Crystal, Case, Method, Remark, Result
InAs (F-43m) with Si on 6.25% of the As sites (1.1×10²¹ cm⁻³), "periodic array of neutral dopants, at the undoped r2SCAN+rVV10 lattice, no spin-orbit coupling", HSE06 on r²SCAN geometries, this method missed its lab check, "optical band gap widening of the undoped host with the same number of holes in the rigid-band model 0.592 eV; rigid-band optical mass of the undoped host at the same hole density 0.477 mₑ; unscreened plasma frequency ħω_p (rigid-band model of the undoped host, same hole density) 1.79 eV"
InGaZnO4 (R3m) with Ge on 25% of the Zn sites (3.1×10²¹ cm⁻³), "crystal with Ga and Zn in separate layers, periodic array of neutral dopants, at the undoped r2SCAN lattice, no spin-orbit coupling", TASK on r²SCAN geometries, the same calculation in HSE06 missed its lab check, optical band gap widening of the undoped host with the same number of electrons in the rigid-band model 2.625 eV; optical effective mass m*_opt from rigidly filling the undoped host's conduction band with as many electrons 0.783 mₑ; unscreened plasma energy of the undoped host in the rigid-band approximation at the same electron concentration 3.29 eV
F-43m InP with [Be_In] = 1.2×10²¹ cm⁻³ (6.25% of In sites), "periodic doping, neutral charge state, lattice vectors held at pristine r2SCAN+rVV10 values, SOC off", LAK on r²SCAN geometries, the same calculation in HSE06 missed its lab check, "blue shift of the absorption edge 0.447 eV; m*_h,opt 0.595 mₑ; ħω_p 1.69 eV"
F-43m InP with [Ge_P] = 1.2×10²¹ cm⁻³ (6.25% of P sites), "periodic doping, neutral charge state, lattice vectors held at pristine r2SCAN+rVV10 values, SOC off", HSE06 on r²SCAN geometries, this method missed its lab check, "optical band gap widening of the undoped host with the same number of holes in the rigid-band model 0.536 eV; rigid-band optical mass of the undoped host at the same hole density 0.522 mₑ; unscreened plasma frequency ħω_p (rigid-band model of the undoped host, same hole density) 1.80 eV"
heavily doped InAs (F-43m) with 3.7% substitution of As by Ge ([Ge] = 6.6×10²⁰ cm⁻³), "periodic doping, neutral charge state, lattice vectors held at pristine r2SCAN+rVV10 values, SOC off", LAK on r²SCAN geometries, the same calculation in HSE06 missed its lab check, "blue shift of the absorption edge 0.297 eV; m*_h,opt 0.497 mₑ; ħω_p 1.35 eV"
Ge (Fd-3m) with Sb on 0.781% of the Ge sites (3.4×10²⁰ cm⁻³), "periodic array of neutral dopants, at the undoped r2SCAN lattice, no spin-orbit coupling, conduction band edge taken at L", LAK on r²SCAN geometries, the same calculation in HSE06 missed its lab check; the sampled k-points may miss some valleys, "absorption-edge upshift ΔE (undoped host + jellium, same electron concentration n) 0.256 eV; optical mass m_opt with the donors replaced by host atoms and jellium at the same free-electron count 0.158 mₑ; unscreened plasma frequency of the undoped host with the same number of electrons in a jellium background 1.73 eV"
F-43m InAs with [Te_As] = 1.1×10²¹ cm⁻³ (6.25% of As sites), "periodic doping, neutral charge state, lattice vectors held at pristine r2SCAN+rVV10 values, SOC off", TASK on r²SCAN geometries, the same calculation in HSE06 missed its lab check; the sampled k-points may miss some valleys, "absorption-edge upshift ΔE (undoped host + jellium, same electron concentration n) 1.499 eV; optical mass m_opt with the donors replaced by host atoms and jellium at the same free-electron count 0.272 mₑ; unscreened plasma frequency of the undoped host with the same number of electrons in a jellium background 2.38 eV"
SnO2 (P42/mnm) heavily doped with W to 1.7×10²¹ cm⁻³ (6.25% substitution of Sn), "periodic charge-neutral doping, pristine r2SCAN lattice constants, SOC not included", LAK on r²SCAN geometries, "the same calculation in HSE06 missed its lab check; dopant states pin the Fermi level, so the carrier count is an estimate", optical band gap widening of the undoped host with the same number of electrons in the rigid-band model 1.002 eV; optical effective mass m*_opt from rigidly filling the undoped host's conduction band with as many electrons 0.352 mₑ; unscreened plasma energy of the undoped host in the rigid-band approximation at the same electron concentration 1.52 eV
InGaZnO4 (R3m) containing 1.4×10²¹ cm⁻³ of Zr_Ga defects (11.1% of Ga sites), "crystalline, separate Ga and Zn layers, periodic dopants (q = 0), undoped r2SCAN cell, w/o SOC", HSE06 on r²SCAN geometries, this method missed its lab check, optical band gap widening of the undoped host with the same number of electrons in the rigid-band model 1.341 eV; optical effective mass m*_opt from rigidly filling the undoped host's conduction band with as many electrons 0.455 mₑ; unscreened plasma energy of the undoped host in the rigid-band approximation at the same electron concentration 2.03 eV
InGaZnO4 (R3m) containing 1.4×10²¹ cm⁻³ of F_O defects (2.78% of O sites), "crystal with Ga and Zn in separate layers, periodic array of neutral dopants, site beside 1 Ga and 3 Zn, at the undoped r2SCAN lattice, site symmetry m, no spin-orbit coupling", LAK on r²SCAN geometries, "the same calculation in HSE06 missed its lab check; another form is close in energy, and other methods may prefer it", optical band gap widening of the undoped host with the same number of electrons in the rigid-band model 1.323 eV; optical effective mass m*_opt from rigidly filling the undoped host's conduction band with as many electrons 0.466 mₑ; unscreened plasma energy of the undoped host in the rigid-band approximation at the same electron concentration 2.01 eV
β polymorph of Ga2O3 (C2/m) with 9.5×10²⁰ chlorine atoms per cm³ in place of 1.67% of its oxygen atoms, "periodic array of neutral dopants, site beside 3 Ga (1 of them tetrahedral), at the undoped r2SCAN lattice, no spin-orbit coupling", HSE06 on r²SCAN geometries, this method missed its lab check, optical band gap widening of the undoped host with the same number of electrons in the rigid-band model 1.058 eV; optical effective mass m*_opt from rigidly filling the undoped host's conduction band with as many electrons 0.413 mₑ; unscreened plasma energy of the undoped host in the rigid-band approximation at the same electron concentration 1.78 eV
InGaZnO4 (R3m) containing 3.1×10²¹ cm⁻³ of Sc_Zn defects (25% of Zn sites), "crystalline, separate Ga and Zn layers, periodic dopants (q = 0), undoped r2SCAN cell, w/o SOC", TASK on r²SCAN geometries, the same calculation in HSE06 missed its lab check, optical band gap widening of the undoped host with the same number of electrons in the rigid-band model 1.906 eV; optical effective mass m*_opt from rigidly filling the undoped host's conduction band with as many electrons 0.655 mₑ; unscreened plasma energy of the undoped host in the rigid-band approximation at the same electron concentration 2.54 eV
"GaN:Si (P63mc, [Si] = 2.7×10²¹ cm⁻³, 6.25% of Ga sites)", "periodic charge-neutral doping, pristine r2SCAN lattice constants, SOC not included", HSE06 on r²SCAN geometries, this method missed its lab check, optical band gap widening of the undoped host with the same number of electrons in the rigid-band model 2.235 eV; optical effective mass m*_opt from rigidly filling the undoped host's conduction band with as many electrons 0.613 mₑ; unscreened plasma energy of the undoped host in the rigid-band approximation at the same electron concentration 2.49 eV
"Sb-doped SnO2 (P42/mnm, 2.08% of Sn sites substituted, 5.7×10²⁰ cm⁻³)", "periodic charge-neutral doping, pristine r2SCAN lattice constants, SOC not included", TASK on r²SCAN geometries, the same calculation in HSE06 missed its lab check, optical band gap widening of the undoped host with the same number of electrons in the rigid-band model 0.956 eV; optical effective mass m*_opt from rigidly filling the undoped host's conduction band with as many electrons 0.358 mₑ; unscreened plasma energy of the undoped host in the rigid-band approximation at the same electron concentration 1.49 eV
ZnO (P63mc) with In on 2.08% of the Zn sites (8.8×10²⁰ cm⁻³), "periodic array of neutral dopants, at the undoped r2SCAN lattice, no spin-orbit coupling", LAK on r²SCAN geometries, the same calculation in HSE06 missed its lab check, optical band gap widening of the undoped host with the same number of electrons in the rigid-band model 1.140 eV; optical effective mass m*_opt from rigidly filling the undoped host's conduction band with as many electrons 0.438 mₑ; unscreened plasma energy of the undoped host in the rigid-band approximation at the same electron concentration 1.67 eV
SnO2 (P42/mnm) heavily doped with H to 1.1×10²¹ cm⁻³ (2.08% substitution of O), "periodic charge-neutral doping, pristine r2SCAN lattice constants, SOC not included", TASK on r²SCAN geometries, the same calculation in HSE06 missed its lab check, optical band gap widening of the undoped host with the same number of electrons in the rigid-band model 1.405 eV; optical effective mass m*_opt from rigidly filling the undoped host's conduction band with as many electrons 0.414 mₑ; unscreened plasma energy of the undoped host in the rigid-band approximation at the same electron concentration 1.96 eV
monoclinic β-Ga2O3 (C2/m) with 8.33% of the Ga atoms replaced by Ta (3.2×10²¹ cm⁻³), "periodic neutral impurity centers, 6 O in the first coordination shell, pristine r2SCAN lattice vectors, non-SOC calculation", DFT-r2SCAN, "the same calculation in HSE06 missed its lab check; dopant states pin the Fermi level, so the carrier count is an estimate", optical band gap widening of the undoped host with the same number of electrons in the rigid-band model 1.579 eV; optical effective mass m*_opt from rigidly filling the undoped host's conduction band with as many electrons 0.528 mₑ; unscreened plasma energy of the undoped host in the rigid-band approximation at the same electron concentration 2.36 eV
F-43m GaAs with [Ge_Ga] = 1.4×10²¹ cm⁻³ (6.25% of Ga sites), "periodic charge-neutral doping, pristine r2SCAN lattice constants, SOC not included", DFT-r2SCAN, the same calculation in HSE06 missed its lab check; the sampled k-points may miss some valleys, "absorption-edge upshift ΔE (undoped host + jellium, same electron concentration n) 0.943 eV; optical mass m_opt with the donors replaced by host atoms and jellium at the same free-electron count 0.233 mₑ; unscreened plasma frequency of the undoped host with the same number of electrons in a jellium background 2.85 eV"
β polymorph of Ga2O3 (C2/m) with 9.5×10²⁰ hydrogen atoms per cm³ in place of 1.67% of its oxygen atoms, "r2SCAN cell dimensions of the dopant-free crystal, periodic neutral dopants, site 3-fold coordinated by Ga (1 of these tetrahedral), local point group m, spin-orbit effects excluded", TASK on r²SCAN geometries, "the same calculation in HSE06 missed its lab check; another form is close in energy, and other methods may prefer it", optical band gap widening of the undoped host with the same number of electrons in the rigid-band model 0.982 eV; optical effective mass m*_opt from rigidly filling the undoped host's conduction band with as many electrons 0.438 mₑ; unscreened plasma energy of the undoped host in the rigid-band approximation at the same electron concentration 1.73 eV
ZnO in the P63mc structure containing 8.8×10²⁰ hydrogen impurities per cubic centimeter on 2.08% of the oxygen lattice positions, "non-SOC calculation, ordered array of charge-neutral dopants, undoped r2SCAN cell parameters, dopant point group 3m", TASK on r²SCAN geometries, "the same calculation in HSE06 missed its lab check; another form is close in energy, and other methods may prefer it", optical band gap widening of the undoped host with the same number of electrons in the rigid-band model 1.097 eV; optical effective mass m*_opt from rigidly filling the undoped host's conduction band with as many electrons 0.432 mₑ; unscreened plasma energy of the undoped host in the rigid-band approximation at the same electron concentration 1.68 eV
ZnO in the P63mc structure containing 5.9×10²⁰ germanium impurities per cubic centimeter on 1.39% of the zinc lattice positions, "periodic charge-neutral doping, pristine r2SCAN lattice constants, SOC not included", TASK on r²SCAN geometries, the same calculation in HSE06 missed its lab check, optical band gap widening of the undoped host with the same number of electrons in the rigid-band model 1.281 eV; optical effective mass m*_opt from rigidly filling the undoped host's conduction band with as many electrons 0.460 mₑ; unscreened plasma energy of the undoped host in the rigid-band approximation at the same electron concentration 1.88 eV
GaN (P63mc) with Se on 2.78% of the N sites (1.2×10²¹ cm⁻³), "periodic array of neutral dopants, at the undoped r2SCAN lattice, no spin-orbit coupling", TASK on r²SCAN geometries, the same calculation in HSE06 missed its lab check, optical band gap widening of the undoped host with the same number of electrons in the rigid-band model 1.516 eV; optical effective mass m*_opt from rigidly filling the undoped host's conduction band with as many electrons 0.445 mₑ; unscreened plasma energy of the undoped host in the rigid-band approximation at the same electron concentration 1.95 eV
"ZnO:Zr (P63mc, [Zr] = 1.2×10²¹ cm⁻³, 2.78% of Zn sites)", "periodic charge-neutral doping, pristine r2SCAN lattice constants, SOC not included", TASK on r²SCAN geometries, the same calculation in HSE06 missed its lab check, optical band gap widening of the undoped host with the same number of electrons in the rigid-band model 1.836 eV; optical effective mass m*_opt from rigidly filling the undoped host's conduction band with as many electrons 0.543 mₑ; unscreened plasma energy of the undoped host in the rigid-band approximation at the same electron concentration 2.44 eV
SnO2 (P42/mnm) heavily doped with As to 1.1×10²¹ cm⁻³ (4.17% substitution of Sn), "periodic charge-neutral doping, pristine r2SCAN lattice constants, SOC not included", LAK on r²SCAN geometries, the same calculation in HSE06 missed its lab check, optical band gap widening of the undoped host with the same number of electrons in the rigid-band model 1.445 eV; optical effective mass m*_opt from rigidly filling the undoped host's conduction band with as many electrons 0.408 mₑ; unscreened plasma energy of the undoped host in the rigid-band approximation at the same electron concentration 1.97 eV